{"formula": "monoclinic Al2Ga2TiO8", "sg": "C2/m", "xc": "LDA", "remark": "doubtful: it includes the strain energy of another functional's geometry", "ΔH_mix relative to Ga4TiO8 (C2/m) and Al4TiO8 (C2/m) [meV/atom]": 11.25}